Compound & Symmetry & Case & Method & Conductivity effective mass at an electron concentration of 10²⁰ cm⁻³ and 600 K [m_e] & p-type conductivity mass at 600 K and a doping level of 10²⁰ cm⁻³ [m_e] & Maximum p-type power factor at 600 K (τ = 10 fs) [μW/(cm K²)] & Maximum p-type power factor along the best axis at 600 K (τ = 10 fs) [μW/(cm K²)] \\
\hline
As2Te2S & R-3m & temperature: 600, doping: 20 & r²SCAN with spin-orbit coupling & 0.29 & 0.34 & 60.5 & 72.1 \\